Simulation summary

* CoCN2 (space group P63/mmc), neutral missing C atom, cell size N_atoms = 32: r2SCAN+rVV10 near-Fermi-level density of states (DOS, window half-width ≈ 0.4 eV) 0.328 states/eV per atom
* TiSn4S8Se2 (space group C2/m), sheet, 1 layer: r2SCAN+D3(BJ) conduction band minimum below the vacuum level 5.78 eV
* Zr2Ta3C5 (space group I4/mmm): TASK near-Fermi-level density of states (DOS, window half-width ≈ 0.2 eV) 0.264 states/eV per atom
* PdAgCu4Sn2 (space group Pm): r²SCAN lattice parameter a 4.787 angstrom, b-axis length 4.412 angstrom, lattice constant c 5.759 angstrom
* SrCuZn2Ga (010) surface (space group Imm2), t_film = 8.5 Å: HSE06 (remark: doubtful: it includes the strain energy of another functional's geometry) E_surf 0.87 J/m2
* 413 MAX phase Ti4AlN3, Ca-for-Ti substitution (3-fold site), 3.12% Ca doping: MS1 (remark: doubtful) net spin magnetisation per cell 0.402 μ_B, maximum site-projected spin moment 0.030 μ_B
* TaMo2Si6 (space group C2/m): r²SCAN enthalpy of formation -0.41 eV/atom
* Ca3Zn4 (010) surface (space group Immm), t_film = 11.1 Å: r2SCAN+rVV10 work function 3.23 eV